Q: What does DFT-PBE give for MgCu3O4 [No. 215] (pressure: 4 GPa)?
A: The calculated E_gap is 0.00 eV.